First-principles data

Within DFT-HSE06, the (V_Al + Cl_O) complex in α-Al₂O₃ (charge +1, spin 1/2, about C1 symmetry, nucleus: Al with 6 O at 1.81 to 2.01 Å, 1.92 Å from the atom with the most spin) (remark: the ground state is unsure; the isotropic part lacks core polarization) is found to have a principal ²⁷Al hyperfine value (smallest in size) of -15.4 MHz, a principal ²⁷Al hyperfine value (middle in size) of -18.1 MHz and a principal ²⁷Al hyperfine value (largest in size) of -18.4 MHz.
N_Al in wurtzite AlN (charge -1, spin 1/2, about Cs symmetry, nucleus: Al with 4 N at 1.87 to 1.95 Å, 2.33 Å from the atom with the most spin, mean of 2 alike) was studied in DFT-HSE06 (remark: the isotropic part lacks core polarization), where its principal ²⁷Al hyperfine value (smallest in size) equals 9.89 MHz, its principal ²⁷Al hyperfine value (middle in size) equals 10.7 MHz and its principal ²⁷Al hyperfine value (largest in size) equals 15.4 MHz.